First-principles data

At the r²SCAN on r²SCAN+rVV10 geometries level, the reaction In-O + HF → In-F + H-O of one molecule with one In-O bond in non-crystalline InGaZnO4 (one typical reaction site, bond length 2.13 Å, first shell of the attacked In: 6 O, of the leaving O: 1 Ga and 2 In at 98° and 136° to the bond) (remark: the same calculation in r2SCAN+rVV10 missed its lab check on reaction energies; a learned potential made the glass; other bonds change too; the search is unsure in glasses with a metal; the molecule falls apart with no barrier; the attacked bond doesn't fully break) shows a reaction energy (from the free gas and the empty glass, negative if favourable) of -0.52 eV. According to RPBE//rev-vdW-DF2, Hf(NH3)Br2(ad) → Hf(HBr)(NH2)Br(ad) on HfN(100) (Hf/N-terminated) (remark: this method puts whole depositions too far uphill) has a reaction energy (each species adsorbed separately) of 1.50 eV. According to rev-vdW-DF2//r²SCAN+rVV10, the reaction Ga-O-H* + SiH(NMe2)3 → Ga-O-SiH(NMe2)2* + HNMe2 (next cycle's ligand exchange; following O-H* + GaMe3 → O-GaMe2* + CH4 and then O-GaMe2* + H2O → O-GaMe(OH)* + CH4 and then O-GaMe(OH)* + H2O → O-Ga(OH)2* + CH4; the grafted Ga is bonded to one O and one OH of the surface) on SiO2(101) (α-cristobalite, 4.9 single silanols/nm²) (computational cell spanning 1.63 nm^2) (remark: not checked against measurements; the starting surface has a lower form) has a reaction energy (from the separated reactants to the separated products) of -1.18 eV and a reaction energy (from the separated reactants to the separated products, at the best site found) of -1.27 eV. At the RPBE//rev-vdW-DF2 level, AlH3Br* → AlH2Br* + H* on D0₂₃-ZrAl3(110), Al-terminated (remark: this method puts whole depositions too far uphill) shows a reaction energy (each species adsorbed separately) of -0.34 eV. At the optB88-vdW//rev-vdW-DF2 level, O2(ads) → 2 O(ads) on Rh(111) with 9.9 preadsorbed O atoms per nm² (periodic surface cell of 1.01 square nanometres) (remark: not checked against measurements; the layer rearranges into a higher form than its reference, and a lower one may exist; the search may have missed a lower arrangement of the layer) shows a reaction energy (each species adsorbed separately) of -1.55 eV. According to RPBE//rev-vdW-DF2, the reaction SiH3CH3* → CH3* + SiH3* on Si-terminated PtSi(011) (axes b < a < c) precovered with 6.3 Cl per nm² (1.58 nm² cell) (remark: not checked against measurements; the surface itself rearranges) has a reaction energy (each species adsorbed separately) of 1.25 eV. At the RPBE//rev-vdW-DF2 level, dissociation of surface-bound cyclo[CH(SiH)CHCHCHCH] into cyclo[CH(Si)CHCHCHCH]* and H* on Mo5Si3(110) terminated by Si (remark: not checked against measurements) shows a reaction energy (each species adsorbed separately) of -0.20 eV. At the rev-vdW-DF2//r²SCAN+rVV10 level, the ligand transfer Cl* + Al(CH3)3 → CH3* + AlCl(CH3)2, which hands CH3 to a top Cu atom (originally bonded to 3 Cl) on CuCl(110) (1.60 nm² cell) (remark: not checked against measurements; the product has a lower form; the whole slab distorted, so it may not be the real surface) shows a reaction energy (from the most strongly bound state found to the separated products) of 1.23 eV. At the r²SCAN+rVV10 level, the reaction O-H* + TiCl4 → O-TiCl3* + HCl (first ligand exchange) on TiN(111) where the next N layer is entirely O, one in three of which bears H (0.93 nm² simulation cell) (remark: not checked against measurements; a structure isn't fully relaxed) shows a reaction energy (from the separated reactants to the separated products) of -0.28 eV and a desorption energy of the gaseous product of 0.40 eV. According to optB88-vdW//rev-vdW-DF2, the reaction Al(C2H5)2(dmap)* → Al(C2H5)(dmap)* + C2H5* on Al/Cu-terminated η2-CuAl(001) (axes b < c < a) (dmap: 1-dimethylamino-2-propoxide) (remark: this method puts whole depositions too far uphill) has a reaction energy (each species adsorbed separately) of -0.32 eV. At the rev-vdW-DF2 level, N(CH3)3* → CH3N(CH2)CH3* + H* on Al/Ru-terminated RuAl(110) (remark: not checked against measurements) shows a reaction energy (each species adsorbed separately) of -0.24 eV. According to r²SCAN+rVV10, the reaction N-GaEt2* + NH3 + NH3 → N-GaEt(NH2)* + C2H6 + NH3 (co-reactant's ligand exchange; following N-H* + GaEt3 → N-GaEt2* + C2H6; the grafted Ga is bonded to one N and one NH2 of the surface) on β-Si3N4(0001) surface with 6.0 NH2/nm² and 6.0 NH/nm² (computational cell spanning 1.50 nm^2) (remark: not checked against measurements; other bonds change too) has a reaction energy (from the separated reactants to the separated products) of -0.38 eV and a desorption energy of both gaseous products of 0.45 eV.